{"compound": "YHo3N4", "space_group": "Pm-3m, #221", "method": "PET-OMat-S (machine-learned potential)", "volume [Å³/atom]": 15}
{"compound": "HfSnGeSiO8", "space_group": "C2, #5", "method": "PBE", "electron effective mass [m_e]": 0.73}
{"compound": "SnC", "space_group": "P63mc, #186", "method": "r2SCAN", "remark": "doubtful: it includes the strain energy of another functional's geometry", "formation energy [eV/atom]": 0.7}
{"compound": "VMnP (100) surface", "space_group": "P4/nmm, #129", "system": "8.7-Å-thick slab", "method": "PBE", "remark": "doubtful", "density of states within about 0.2 eV of the Fermi level [states/eV per atom]": 0.859, "spin polarisation near the Fermi level [%]": -3.77, "largest spin moment on one atom [μB]": 2.983}
{"compound": "wurtzite HgTe (10-10) surface", "space_group": "P63mc, #186", "system": "8.0-Å-thick slab", "method": "PBE", "electron affinity [eV]": 4.2, "lab value": "HgTe (F-43m): electron affinity = 5.5 eV"}
{"compound": "MgSiO3", "space_group": "C2/m", "method": "SevenNet-0 (machine-learned potential)", "bulk modulus [GPa]": 107, "lab value": "MgSiO3 (orthorhombic perovskite, Pnma): bulk modulus = 245 GPa (Brillouin spectroscopy)"}
{"compound": "ReSTe (001) surface", "space_group": "F-43m, #216", "system": "5.0-Å-thick slab", "method": "PBE", "remark": "doubtful: it includes the strain energy of another functional's geometry", "surface energy [J/m2]": 0.5}
{"compound": "ScSbSe2Te", "space_group": "R3m, #160", "system": "sheet, 1-layer", "method": "LDA", "cleavage energy [J/m2]": 0.4}
{"compound": "Hf4Se3Te5", "space_group": "P3m1", "system": "I substituting for Te (site 1 of 5), 1 in 15", "method": "optB88-vdW", "remark": "doubtful: the cell isn't fully relaxed", "substitution energy [eV]": -0.3}
{"compound": "MoPI", "space_group": "P63mc, #186", "system": "sheet, number of layers: 2", "method": "r²SCAN+rVV10", "density of states within about 0.2 eV of the Fermi level [states/eV per atom]": 0.491}
{"compound": "ordered Mg0.5Cd0.5", "system": "(110) film, ca. 8 Å thick, outermost cadmium exchanged for lead", "method": "PBE", "mean distance to the nearest neighbour [Å]": 2.992, "height between the outermost atoms [Å]": 7.180, "distance from a replaced site to the nearest atom of the rest of the film [Å]": 3.024}
{"compound": "InGa2AlO6", "space_group": "R3, #146", "method": "PBE+D3(BJ)", "remark": "doubtful: it includes the strain energy of another functional's geometry", "energy of mixing from Ga3AlO6 and In3AlO6 in the R3 structure [meV/atom]": 19.99}
{"compound": "BaCaZr2O6 (100) surface", "space_group": "Imm2, #44", "system": "8.8-Å-thick slab", "method": "MACE-MPA-0 (machine-learned potential)", "surface energy [J/m2]": 1.0}
{"compound": "Heusler MnNi2Sb (110) surface", "system": "6.3-Å-thick slab", "method": "PBE", "density of states within about 0.2 eV of the Fermi level [states/eV per atom]": 0.706, "spin polarisation near the Fermi level [%]": -14.74, "largest spin moment on one atom [μB]": 3.707}
{"compound": "Al2GeSiO7", "space_group": "Cm, #8", "system": "F on the O site (F(O)) (site 5 of 5), 14.3% F substitution", "method": "mBJ", "remark": "doubtful: differences from other cells or methods may come from unequal k-meshes, smearings or other settings", "largest spin moment on one atom [μB]": 0.496}
{"compound": "CsRbZrF6", "space_group": "P3m1, #156", "method": "PET-MAD-S 1.6 (machine-learned potential)", "bulk modulus [GPa]": 28}